| formula | system | method | remark | substrate workfunction (WF) before SAM deposition [eV] |
|---|---|---|---|---|
| bare Cu(100) | ordered monolayer of the carboxylic acid C9H18O2 (R-COOH → RCOO* + ½ H2, R = octyl), 3.94 molecules per nm², 1 per cell | optB88-vdW on rev-vdW-DF2 geometries | not checked against measurements; noisy by about 0.05 eV | 4.82 |